DFT results

We ran r²SCAN+rVV10 on zinc atom replacing tungsten in a free-standing 2H-WSe2 monolayer (remark: not checked against measurements) and found that its formation energy of the neutral defect relative to bulk hcp Zn and bulk bcc W is 4.04 eV.